{"formula": "Na3Ca3GaP4", "sg": "P63mc", "xc": "r2SCAN shifted to the HSE06 gap", "ordinary index no at 589 nm (E ⊥ c)": 2.93, "refractive index nc at 589 nm": 2.97}
{"formula": "MgPd12Ti6", "sg": "R-3", "xc": "r2SCAN", "ρλ product along the least favorable axis [×10⁻¹⁶ Ω m²]": 38.3}
{"formula": "LaMg4Ni2", "sg": "P42/mnm", "xc": "r2SCAN", "CIELAB lightness L*": 83, "a* (CIELAB colour)": 2, "CIELAB b*": -3, "metric chroma C*ab": 4}
{"formula": "Au3FeO6", "sg": "C2/m", "xc": "HSE06", "calculated bandgap [eV]": 2.33}